First-principles data

Crystal	Symmetry	Case	Method	Result
AgBiSe₂	#227	(210) surface plane	r2SCAN+rVV10	surface energy γ 0.59 J m-2
Cu3CoRh2O6	C2/m	-	r2SCAN+U	volume 11.1 A^3/atom